Simulation summary

SiH4 adsorbed on non-crystalline Al₂O₃ with 7.2 surface OH groups per square nanometer (supercell area of 1.11 nm²) was studied in transition-state theory on HSE06-D3(BJ)//r²SCAN+rVV10 (remark: not checked against measurements; includes a surface proton's move; one patch of a glass that a learned potential made; the slab has a lower form), where its Arrhenius parameter E_a of molecular desorption at 250 °C equals 0.40 eV, its log10 of the molecular desorption rate constant in s⁻¹ at 150 °C equals 9.9, its log10 of the molecular desorption rate constant in s⁻¹ at 250 °C equals 10.8, its log10 of the molecular desorption rate constant in s⁻¹ at 350 °C equals 11.4 and its log10 of the molecular desorption rate constant in s⁻¹ at 450 °C equals 11.8.